crystal & symmetry & case & functional & remark & result \\
\hline
In3Al2N3P2 & Cm & (010) surface, 3.6 Å film & r2SCAN meta-GGA & - & electron affinity 3.52 eV \\
Sc6OsTe2 & P-62m & Br substituting for Te, 1 in 6 & r2SCAN meta-GGA & - & lattice constant a 7.715 Å; lattice constant c 3.863 Å; mean distance from the doped site to its 9 nearest neighbours 3.104 Å; change in volume per atom -0.422 % \\
NaInSe$_{2}$ & No. 166 & (11-20) face, 7.9 Å film & LAK & - & ionization energy 5.75 eV \\
ScZn$_{2}$Ga$_{2}$ & No. 139 & (100) face, 7.8 Å film & HSE06 hybrid DFT & - & work function 4.26 eV \\
BiSb$_{3}$Se$_{4}$Te$_{2}$ & No. 8 & freestanding sheet, 3 layers & HSE06+D3 & doubtful & ionization energy 5.64 eV \\
In$_{3}$Ga$_{5}$Se$_{8}$ & No. 156 & substitutional Pb on the Ga site (site 4 of 5), 1 in 15 & DFT-LDA & doubtful & net spin moment of the cell 0.319 μB; largest spin moment on one atom 0.074 μB \\
1T-NbS$_{2}$ & - & - & HSE06+D3(BJ) & - & density of states within about 0.4 eV of the Fermi level 0.421 states/eV per atom \\
Ni$_{3}$CuAl$_{6}$ & No. 156 & substitutional Ga on the Al site (site 1 of 6), 16.7% Ga & mBEEF & - & density of states within about 0.4 eV of the Fermi level 0.219 states/eV per atom \\